DFT results

Q: What does HSE give for K2NiF4-type Cs2CdCl4 (I4/mmm)?
A: The calculated lowest direct bandgap is 5.06 eV.